First-principles data

Formula; Space group; Theory; Enthalpy of formation [eV per atom]
cubic barium mercury oxide BaHgO₃; Pm3̄m; r²SCAN; -1.22